1. triclinic Ru2SO6 in P-1: r2SCAN+rVV10 magnetic moment 0.0 μB per atom
2. monoclinic MnFeO3 in C2/m: r2SCAN+U magnetic moment 0.0 μB per atom